DFT results

Lu4Sc2Zn5Si [Cm] | vdW-DF-cx (remark: doubtful: it includes the strain energy of another functional's geometry) | energy of mixing from Sc6Zn5Si and Lu6Zn5Si in the Cmmm structure 2.516 meV/atom